Computed values

formula, case, functional, remark, result
bare copper(111), "reaction SiH2I2 → SiH2I* + I* at a full inhibitor layer of aniline (bound by aniline → C6H6N* + ½ H2; 5.4 per nm²), less one molecule per cell,, supercell area 1.48 nm², p_gas = 10 Pa", transition-state theory on optB88-vdW//r2SCAN+rVV10, "not checked against measurements; from a constrained structure, not a true saddle; the top may be a constrained point on the way into the layer; with estimated vibrations", log10 of the rate constant from the adsorbed state in s⁻¹ at 400 °C 7.7
amorphous HfO2 with 6.7 OH/nm², "reaction O-H* + Hf(NMe2)4 → O-Hf(NMe2)3* + HNMe2 (Hf(NMe2)4 = tetrakis(dimethylamido)hafnium) at a full inhibitor layer of p-toluidine (bound by toluidine + OH* → C7H8N* + H2O; 4.2 per nm²), supercell area 1.19 nm², p_gas = 10 Pa", transition-state theory on HSE06-D3(BJ)//r2SCAN+rVV10, "not checked against measurements; from a constrained structure, not a true saddle; one patch of a glass that a learned potential made; with estimated vibrations", log10 of the rate constant from the adsorbed state in s⁻¹ at 250 °C -49.4
amorphous MoO3 with 4.1 OH per nm² (a model of molybdenum's native oxide), "reaction Ru(tmm)(CO)3 → Ru(tmm)(CO)2* + CO (Ru(tmm)(CO)3 = tricarbonyl(trimethylenemethane)ruthenium) at a full inhibitor layer of bis(dimethylamino)dimethylsilane (bound by SiMe2(NMe2)2 + H* → SiC4H12N* + C2H7N; 2.0 per nm²), less one molecule per cell,, 1.46 nm² cell, gas at 10 Pa", transition-state theory on rev-vdW-DF2//r2SCAN+rVV10, not checked against measurements; an unconfirmed saddle; one patch of a glass that a learned potential made; with estimated vibrations, log10 of the rate constant from the adsorbed state in s⁻¹ at 250 °C -3.6
"TiN (100), bare", "reaction TiI4 → TiI3* + I* at a full inhibitor layer of aniline (bound by aniline → C6H6N* + ½ H2; 4.5 per nm²), supercell area 1.78 nm², p_gas = 10 Pa", transition-state theory on rev-vdW-DF2//r2SCAN+rVV10, not checked against measurements; an unconfirmed saddle; with estimated vibrations, log10 of the rate constant from the adsorbed state in s⁻¹ at 400 °C -4.6
amorphous SiO2 with 4.1 OH/nm², "reaction O-[C3H9Si]* + Si(NCO)4 → O-Si(NCO)3* + [C3H9Si]NCO at a full inhibitor layer of (dimethylamino)trimethylsilane (bound by SiMe3(NMe2) + H* → SiC3H9* + C2H7N; 2.8 per nm²), less one molecule per cell,, supercell area 1.45 nm², p_gas = 10 Pa", transition-state theory on rev-vdW-DF2//r2SCAN+rVV10, not checked against measurements; one patch of a glass that a learned potential made; the slab has a lower form; with estimated vibrations, log10 of the rate constant from the adsorbed state in s⁻¹ at 250 °C -11.9
amorphous WO3 with 4.1 OH per nm² (a model of tungsten's native oxide), "reaction O-[C5H13O2Si]* + HfCl4 → O-HfCl3* + [C5H13O2Si]Cl at a full inhibitor layer of trimethoxy(propyl)silane (bound by Si(nPr)(OMe)3 + H* → SiC5H13O2* + CH4O; 2.0 per nm²), 1.46 nm² cell, gas at 10 Pa", transition-state theory on optB88-vdW//r2SCAN+rVV10, "not checked against measurements; from a constrained structure, not a true saddle; one patch of a glass that a learned potential made; with estimated vibrations", log10 of the rate constant from the adsorbed state in s⁻¹ at 250 °C -11.8
amorphous Si3N4 surface with 4.3 NH2 nm⁻² and 4.3 NH nm⁻², "reaction N-H* + HfCp(NMe2)3 → N-Hf(NMe2)3* + CpH (HfCp(NMe2)3 = (cyclopentadienyl)tris(dimethylamido)hafnium), supercell area 1.16 nm², p_gas = 10 Pa", transition-state theory on optB88-vdW//r2SCAN+rVV10, "r2SCAN+rVV10 missed its lab check on sticking probabilities; a lower, reacted state exists; crowded by its periodic images; its edge-sharing tetrahedra may be unusually reactive; one patch of a glass that a learned potential made; the slab has a lower form; with estimated vibrations", log10 of the rate constant from the adsorbed state in s⁻¹ at 250 °C 0.0
amorphous Al2O3 with 7.2 OH per nm², "reaction O-[C3H9Si]* + InMe3 → O-InMe2* + [C3H9Si]Me (InMe3 = trimethylindium) at a full inhibitor layer of (dimethylamino)trimethylsilane (bound by SiMe3(NMe2) + H* → SiC3H9* + C2H7N; 2.7 per nm²), less one molecule per cell,, 1.11 nm² cell, gas at 10 Pa", transition-state theory on optB88-vdW//r2SCAN+rVV10, not checked against measurements; one patch of a glass that a learned potential made; the slab has a lower form; with estimated vibrations, log10 of the rate constant from the adsorbed state in s⁻¹ at 250 °C -17.6
"H-capped germanium (100)-(2×1) surface, one H on each atom of the dimers", "reaction AsH3 → AsH2* + H*, supercell area 1.28 nm², p_gas = 10 Pa", transition-state theory on ωB97M-V//r2SCAN+rVV10, r2SCAN+rVV10 missed its lab check on sticking probabilities; with estimated vibrations, log10 of the rate constant from the adsorbed state in s⁻¹ at 250 °C -11.0
adsorbate-free (111) surface of CoSi2 whose outermost trilayer is Si-Co-Si, "reaction [C6H6N]* + MoCl5 → Cl* + [C6H6N]MoCl4 at a full inhibitor layer of aniline (bound by aniline → C6H6N* + H*; 3.6 per nm²), supercell area 1.10 nm², p_gas = 10 Pa", transition-state theory on optB88-vdW//r2SCAN+rVV10, "not checked against measurements; an unconfirmed saddle; the adsorbed precursor is ionized, so this holds only at about one per cell; with estimated vibrations", log10 of the rate constant from the adsorbed state in s⁻¹ at 400 °C -2.3
bare ruthenium(0001), "reaction HfCl4 → HfCl3* + Cl* at a full inhibitor layer of ethanol (bound by EtOH → C2H5O* + ½ H2; 5.7 per nm²), supercell area 1.57 nm², p_gas = 10 Pa", transition-state theory on optB88-vdW//r2SCAN+rVV10, "not checked against measurements; a higher saddle may lie on the way; from a constrained structure, not a true saddle; the inhibitors move aside, over an unknown barrier; the top may be a constrained point on the way into the layer; with estimated vibrations", log10 of the rate constant from the adsorbed state in s⁻¹ at 250 °C 6.7
rutile SnO2(110) with 4.7 nm⁻² terminal OH and 4.7 nm⁻² bridging OH, "reaction O-H* + MoO2Cl2 → O-MoOCl2(OH)*, supercell area 1.29 nm², p_gas = 10 Pa", transition-state theory on HSE06-D3(BJ)//r2SCAN+rVV10, r2SCAN+rVV10 missed its lab check on sticking probabilities; a lower path may exist; other bonds change too; sensitive to the slab's thickness; with estimated vibrations, log10 of the rate constant from the adsorbed state in s⁻¹ at 250 °C 8.2